## Mo2SeTe3 (space group Cm)
r²SCAN+rVV10 results
ΔE_f: -0.40 eV/atom

## U2Ru2Sn (space group No. 127)
DFT-PBEsol results
V/N: 19.2 Å3/atom

## W (space group Pm-3n), Mn substituting for W (12-fold site), 1 in 32
DFT-r2SCAN results
remark: doubtful: it includes the strain energy of another functional's geometry
energy of substitution: 0.44 eV

## ScAl2Si (space group No. 119), neutral Al vacancy (VAl) (site 2 of 2), 36-atom supercell
DFT-r2SCAN results
DOS within ~0.4 eV of E_F: 0.398 states/eV per atom

## hafnia (HfO2) (space group No. 29), H-on-O substitution (HO) (4-fold site), 1 out of 16
DFT (LDA) results
remark: doubtful: it includes the strain energy of another functional's geometry
energy of substitution: 6.53 eV

## L12 TiPt3, Ce-on-Ti substitution (CeTi), 1 out of 8
LDA+U results
DOS within ~0.4 eV of E_F: 1.064 states/eV per atom

## (0 0 1) K2NiCl4 surface (space group No. 139), 15.0 Å thick layer
DFT-r2SCAN results
E_surf: 0.12 J m⁻²

## vanadium diboride (VB2) (space group No. 164), F-on-B substitution (F_B), 1 out of 36
optB88-vdW results
DOS within ~0.4 eV of E_F: 0.424 states/eV per atom

## KNaPdS2 (space group Cmc21), (010) surface, 11.0 Å film
DFT-HSE06 results
average nearest-neighbour interatomic distance: 2.564 angstrom
vertical distance between the film's topmost and bottommost nuclei: 9.985 angstrom
minimum interatomic distance: 2.349 angstrom

## Cu2ZnSnS4 (space group Pmn21), Te substituting for S (site 1 of 3), 1 in 16
DFT-HSE06 results
remark: doubtful: it includes the strain energy of another functional's geometry
energy of substitution: 0.88 eV

## C15 TaCr2, Mn-on-Cr substitution (MnCr), 1 out of 16
rMS-RPBEl results
energy of substitution: -0.09 eV

## ScNbRuRh (space group No. 216)
DFT-r2SCAN results
DOS within ~0.2 eV of E_F: 0.794 states/eV per atom
average v_F: 3.298 10⁵ m/s

## MgPtIn4 (space group I4/mcm), Ni substituting for Pt, 1 in 4
HSEsol results
DOS within ~0.4 eV of E_F: 0.332 states/eV per atom

## Ir2In3, thin film exposing the (0001) face, thickness ~11 Å, Zn replacing the outermost In atoms
DFT-PBEsol results
DOS within ~0.2 eV of E_F: 0.451 states/eV per atom

## SrCaCuSb (space group No. 119)
HSE12s results
calculated band-gap energy: 0.25 eV

## Rb2CaBr4 (space group No. 12), S-on-Br substitution (SBr) (next to 2 Ca), 1 out of 20
DFT-PBEsol results
total spin magnetic moment of the cell: 1 μ_B

## K2PdTe2 (space group Immm)
DFT-HSE06 results
remark: doubtful
hole effective mass (harmonic mean over directions): 0.473 m0

## CuGe4 (space group P3121)
DFT-r2SCAN results
calculated band-gap energy: 0.00 eV

## BeCdSe2 (space group No. 26), Br-on-Se substitution (BrSe) (site 1 of 2), 1 out of 16
mBEEF results
calculated largest eigenvalue gap in the neighborhood of the Fermi level: 2.225 eV
calculated E_LUMO − E_HOMO: 0.000 eV

## V4Co3Os (space group No. 229)
DFT-HSE06 results
magnetic moment per atom: 0.86 μ_B/atom

## Ag5Sn, thin film exposing the (010) face, approximately 9 Å thick, {110} in cubic notation, with gold replacing the outermost silver
DFT-HSE06 results
DOS within ~0.2 eV of E_F: 0.222 states/eV per atom

## (1 0 0) Y2ZrP3 surface (space group No. 139), 5.8 Å thick layer
PET-OMat-S (machine-learned potential) results
E_surf: 1.49 J m⁻²

## (10-10) Sc2ZrO surface (space group No. 194), 5.4 Å thick layer
DFT-r2SCAN results
E_surf: 1.58 J m⁻²

## (1 0 0) Li4OBr2 surface (space group No. 139), 3.9 Å thick layer
HSE12s results
IP: 6.89 eV

## Cs2MnSe2 (space group No. 72), neutral Mn vacancy (VMn), 30-atom supercell
DFT-PBEsol results
remark: not the ground state
total spin magnetic moment of the cell: 23 μ_B
largest local magnetic moment (spin contribution): 4.133 μ_B

## (1 0 0) Rb2CuAuCl2Br4 surface (space group No. 139), 3.7 Å thick layer
DFT-r2SCAN results
E_surf: 0.18 J m⁻²

## (1 0 0) CsCuSe surface (space group No. 63), 8.2 Å thick layer
DFT (LDA) results
E_vac − E_CBM: 2.89 eV

## Ta2Nb2AsP7 (space group P1)
TM results
remark: doubtful: it includes the strain energy of another functional's geometry
ΔE_f: -0.73 eV/atom

## germania (GeO2) (space group No. 12), (0 0 1)-oriented surface, 10.6 Å thick layer
DFT-r2SCAN results
E_surf: 0.71 J m⁻²

## L12 Ni3Sn (space group No. 221), As-on-Sn substitution (AsSn), 1 out of 8
TM results
energy of substitution: 0.17 eV

## MoW8Ir3Pt3Al9 (space group No. 1)
DFT-PBEsol results
V/N: 15.0 Å3/atom

## (1 1 0) fluorite-type radium fluoride surface, 11.2 Å thick layer
PET-MAD-S 1.6+D3(BJ) (machine-learned potential) results
E_surf: 0.56 J m⁻²